Calculated properties

amorphous SiO2 with 4.1×10¹⁴ OH/cm², tetrakis(dimethylamido)hafnium adsorbed on a full inhibitor layer of HCOOH (bound by HCOOH + OH* → CHO2* + H2O; 4.1 per nm²), simulation cell cross-section 1.45 nm²
functional: r²SCAN+rVV10
remark: one patch of a glass that a learned potential made; the slab has a lower form
shortest distance from the molecule's Hf to an inhibitor's O: 2.44 Å
precursor Hf height above the top non-hydrogen atom of the undisturbed layer: 0.8 Å
net QTAIM (Bader) charge of the adsorbed species: 0.06 e

a-Si3N4 slab terminated by NH2 (4.3 nm⁻²) and NH (4.3 nm⁻²), trichloro(cyclopentadienyl)hafnium adsorbed on a full inhibitor layer of acetylacetone (enol) (bound by Hacac + NH2* → C5H7O2* + NH3; 3.4 per nm²), less one molecule per cell,, simulation cell cross-section 1.16 nm²
functional: r²SCAN+rVV10
remark: one patch of a glass that a learned potential made; the slab has a lower form
shortest distance from the molecule's Hf to an inhibitor's O: 2.17 Å
precursor Hf height above the top non-hydrogen atom of the undisturbed layer: 1.9 Å
net QTAIM (Bader) charge of the adsorbed species: -0.07 e

amorphous HfO2 with 6.7×10¹⁴ OH/cm², tetrakis(tert-butoxo)hafnium adsorbed on a full inhibitor layer of acetic acid (bound by AcOH + OH* → C2H3O2* + H2O; 6.7 per nm²), less one molecule per cell,, simulation cell cross-section 1.19 nm²
functional: r²SCAN+rVV10
remark: crowded by its periodic images; one patch of a glass that a learned potential made
shortest distance from the molecule's Hf to an inhibitor's O: 2.30 Å
precursor Hf height above the top non-hydrogen atom of the undisturbed layer: 2.2 Å
net QTAIM (Bader) charge of the adsorbed species: -0.02 e

amorphous WO3 with 4.1 OH per nm² (a model of tungsten's native oxide), tetrakis(dimethylamido)hafnium adsorbed on a full inhibitor layer of trimethoxy(propyl)silane (bound by Si(nPr)(OMe)3 + H* → SiC5H13O2* + CH4O; 2.0 per nm²), 1.46 nm² cell
functional: r²SCAN+rVV10
remark: its electronic state is in doubt; may be too low, as electrons probably enter the slab's coarsely sampled conduction band; one patch of a glass that a learned potential made; the adsorbed precursor has a lower state, perhaps behind a barrier
shortest distance from the molecule's Hf to an inhibitor's O: 2.47 Å
precursor Hf height above the top non-hydrogen atom of the undisturbed layer: 0.0 Å
net QTAIM (Bader) charge of the adsorbed species: 0.25 e